Calculated properties

* ClInTe in C2/m, No. 12, on the lattice of RhTeCl: DFT (LDA) theoretical VBM–CBM gap 0.00 eV
* Ir₅Ta in C2/m, No. 12: DFT-PBEsol minimum optical phonon frequency ω_min at the Γ point (imaginary modes negative) 116.5 1/cm
* Te₄TiZr in P2/m, No. 10, +2.4% biaxial strain in the (100) plane: rev-vdW-DF2 strain energy 8.044 meV/atom, average in-plane stress (σxx + σyy)/2 (tensile > 0) 1.962 GPa
* AlAuS₂ in P4₂/m, No. 84: DFT-HSE06 compression modulus 8 GPa
* KHSeO3 in P-1: DFT-r2SCAN theoretical smallest valence-to-conduction band gap at the same k-point 4.925 eV
* cubic GaLaO₃: DFT-HSE06 formation energy from the elements -2.80 eV atom⁻¹
* GaIn₇Se₅Te₃ in P3m1, No. 156: PBEsol0 theoretical VBM–CBM gap 1.18 eV
* CdCu₂S₂Se₂Si in C2, No. 5, +0.75% shear strain between [100] and [010]: PBE0 theoretical VBM–CBM gap 2.56 eV
* Ni₃Se₂ in Cmcm, No. 63: DFT-HSE06 theoretical VBM–CBM gap 0.00 eV
* Mg₂O₄S in P2/c, No. 13: rev-vdW-DF2 theoretical VBM–CBM gap 0.98 eV
* BaNb₂O₆ in Pmma, No. 51, -1.6% biaxial strain in the (010) plane: DFT-r2SCAN (remark: doubtful: the result may have an error that comes from the set-up or the analysis) effective mass of electrons 0.64 mₑ
* B2 CoFe in Pm3̄m, No. 221: DFT-r2SCAN density of states N(E) averaged over approximately EF ± 0.4 eV 0.421 states/eV per atom, DOS spin polarization near EF -37.04 %, largest local spin magnetic moment μ_spin 3.101 μB [experiment: ordered moment 3 μB (CuZn type, for Fe, ordered state)]